Computed values

Mo(110) (clean), band of the antisymmetric Si-C stretch of CH3 bonded to Mo and Si (one mode per cell) at the reacting site after the step SiHMe3 → SiMe3* + H*, A_cell = 1.1 nm²
functional: rev-vdW-DF2
remark: such values missed their lab check in r2SCAN+rVV10; the product may have lower forms
harmonic wavenumber: 627 cm⁻¹

(101) surface of α-cristobalite SiO2 with 4.9 Q³ silanols/nm², gain peak (mostly the O-H stretch of hydrogen-bonded OH bonded to Si) in the infrared difference spectrum (after less before, reacting groups only, field normal to the surface, 20 cm-1 line width) of the step Hf-O-H* + Zr(NMe2)4 → Hf-O-Zr(NMe2)3* + HNMe2 (earlier: HfCl4 binds at O-H and loses Cl as HCl, then H2O replaces the grafted group's Cl with OH, releasing HCl (three times)), A_cell = 1.6 nm²
functional: r2SCAN+rVV10
remark: such values missed their lab check in r2SCAN+rVV10; the product may have lower forms
harmonic wavenumber: 2009 cm⁻¹

Ir(111) with 0.25 ML of O in fcc hollows, (2×2), band of the umbrella of CH3 bonded to Pt (the higher in wavenumber of 2 such; one mode per cell) at the reacting site after the step Pt(MeCp)Me3 → C9H15Pt* + H* (Pt(MeCp)Me3 dissociates at a C-H bond of the ring's methyl), A_cell = 1.0 nm²
functional: rev-vdW-DF2
remark: such values missed their lab check in r2SCAN+rVV10; the product may have lower forms
harmonic wavenumber: 1244 cm⁻¹

OH-terminated α-Al2O3(0001) with 15.3 bridging OH nm⁻², band of the O-H stretch of hydrogen-bonded OH bonded to two Al (the lower in wavenumber of 2 such; one mode per cell) at the reacting site after the step O-H* + MoOCl4 → O-MoOCl3* + HCl, A_cell = 1.4 nm²
functional: r2SCAN+rVV10
remark: such values missed their lab check in r2SCAN+rVV10; the product may have lower forms
harmonic wavenumber: 3588 cm⁻¹
harmonic wavenumber after deuteration (H → D): 2612 cm⁻¹

a-InGaZnO4 (6.9 OH/nm²), band of the Si-O stretch of O bonded to Ga and Si (one mode per cell) at the reacting site after the step O-SiH2(NEt2)* + H2O → O-SiH2(OH)* + HNEt2 (earlier: SiH2(NEt2)2 binds at O-H and loses NEt2 as HNEt2), A_cell = 1.2 nm²
functional: r2SCAN+rVV10
remark: such values missed their lab check in r2SCAN+rVV10; one small patch, and a learned potential made the glass; the product may have lower forms
harmonic wavenumber: 1012 cm⁻¹
harmonic wavenumber after deuteration (H → D): 1008 cm⁻¹

zinc-blende indium(III) phosphide (F-43m, #216), defect pair of an oxygen substitutional on phosphorus and an oxygen substitutional on phosphorus, charge 0, C2v symmetry, local vibrational mode: the highest of 5, shared by the defect's O and O
functional: r²SCAN
harmonic wavenumber: 400 cm⁻¹
harmonic vibrational frequency (64-site supercell, single k-point): 403 cm⁻¹
harmonic frequency with ¹⁸O replacing ¹⁶O at both O sites of the defect: 379 cm⁻¹

bare Pt(111), band of the antisymmetric Mo-Cl stretch of Cl bonded to Mo (one mode per cell) at the reacting site after the step MoO2Cl2 → MoOCl2* + O*, 1.1 nm² cell
functional: rev-vdW-DF2
remark: such values missed their lab check in r2SCAN+rVV10; the product may have lower forms
harmonic wavenumber: 373 cm⁻¹

Ru(0001) (clean), band of the symmetric C-H stretch of CH2 bonded to C and three Ru (one mode per cell) at the reacting site before the step ZnEt* → Zn* + Et* (earlier: ZnEt2 dissociates at its bond to Et), A_cell = 1.0 nm²
functional: rev-vdW-DF2
remark: such values missed their lab check in r2SCAN+rVV10
harmonic wavenumber: 2304 cm⁻¹